Computed values

Compound  Symmetry  Case  Functional  Remark  Result  experimental value
rhombohedral aluminum gallium oxide AlGaO₃  R3̄  -  DFT-LDA  -  harmonic mean of the directional hole effective masses 1.587 m0  -
trigonal hafnium platinum selenide HfPt₂Se₆  P3̄m1  -  LDA (VWN)  -  electronic density of states near the Fermi level (within about 0.2 eV) 0.127 states/eV per atom  -
SrTaNO2  Pmc21  -  PET-MAD-S 1.6 (machine-learned potential)  -  Θ_D (elastic) 461.0 K  -
SrZrO3  Imma  -  PW91  doubtful: it includes the strain energy of another functional's geometry  formation energy from the elements -3.5 eV atom⁻¹  SrZrO3 (Pnma): formation enthalpy -1767.3 kJ/mol (298 K)
hexagonal cobalt magnesium germanide Co₄MgGe  P6̄m2  under an applied pressure of 15 GPa  DFT-LDA  -  magnetic moment 0.5 μ_B/atom  -
trigonal Cd₆S₂Se₃Te  P3m1  -  PET-MAD-S 1.6 (machine-learned potential)  -  average volume per atom 29 Å³ per atom  -
spinel manganous ferrite  -  -  DFT-LDA  -  maximum site-projected spin moment 3.888 Bohr magnetons  ordered moment 4.6 μB (spinel, for Mn, 4.2 K, tetrahedral A-site average, about 81% Mn, rest Fe, neutron diffraction)
orthorhombic GePb₃C₃Sn  Pmm2  uniaxially strained by -0.75% along [100]  r²SCAN  -  lattice parameter a 3.759 Å; unit cell dimension b 7.931 Å; cell parameter along the c axis 5.538 Å; mass per unit volume 8.537 g/cm^3; mean nearest-neighbour distance 2.329 Å; shortest center-to-vertex distance in the Sn coordination polyhedron 2.236 Å  -
hexagonal zirconium rhenium sulfide ZrReS₄  P6̄m2  (0001) biaxial strain, ε = +0.5%  r²SCAN+SOC  -  electronic density of states near the Fermi level (within about 0.2 eV) 0.529 states/eV per atom  -
sodalite-type C4A3  -  (001) biaxial strain, ε = -3%  rigid-ion Morse (force field)  -  strain energy per atom 7.956 meV atom⁻¹; mean in-plane stress σ_∥ (positive = tensile) -2.954 GPa  -
trigonal indium scandium nitride InScN₂  P3m1  -  GGA-PBE  -  lowest optical phonon frequency at Γ (imaginary shown as negative) 120.1 cm^-1  -
tetragonal CuInBi intermetallic  I4mm  -  rev-vdW-DF2  -  formation energy from the elements 0.2 eV atom⁻¹  -